a-SiO2 after densification, one Ar atom, most stable site in a single supercell, center 2.76 Å from the nearest unperturbed host atom, shortest guest–host distance d(Ar–O) = 2.88 Å, static / r²SCAN+rVV10 (remark: the glass is a bond-switching model) / Ar Bader charge 0.00 e / largest atomic displacement u_max (glass atoms only) 0.19 Å / deformation energy of the glass 0.07 eV
non-crystalline AlN, one Ar atom, transition structure at the limiting constriction of one cell, 6 Al/6 N ring, centered 1.91 Å from the closest atom of the pristine network, d_min(Ar–Al) = 2.25 Å / r²SCAN+rVV10 (remark: a learned potential made the glass; bonds of the glass change; a lower path may be missing) / Ar Bader charge -0.22 e / largest atomic displacement u_max (glass atoms only) 0.88 Å / deformation energy of the glass 2.83 eV / ΔE_strain remaining in the host after gas removal 0.05 eV
amorphous silicon oxycarbide with 9% C and no H (modelled as Si42C10O64), one Ar atom, at one cell's bottleneck, in a ring of 10 Si, 1 C and 9 O atoms, centred 2.33 Å from the nearest atom of the undisturbed glass, closest contact Ar to O 2.57 Å, at the transition state / r²SCAN+rVV10 (remark: the glass is a bond-switching model) / Ar Bader charge 0.01 e / largest atomic displacement u_max (glass atoms only) 0.26 Å / deformation energy of the glass 0.32 eV
copper dialuminide (CuAl2) [#140], Ar trapped at a vacancy of Cu, Ar coordination: 11 Al + 3 Cu, one Al relocated (Al site → Cu site) / r2SCAN / Bader charge on Ar -0.24 e / Ar Bader volume 17.7 Å³
non-crystalline Al3O3N, one Ar atom, at one cell's bottleneck, in a ring of 6 Al, 2 N and 4 O atoms, centred 0.66 Å from the nearest atom of the undisturbed glass, closest contact Ar to Al 2.27 Å, at the transition state / r²SCAN+rVV10 (remark: a learned potential made the glass; bonds of the glass change) / Ar Bader charge -0.09 e / largest atomic displacement u_max (glass atoms only) 1.74 Å / deformation energy of the glass 3.37 eV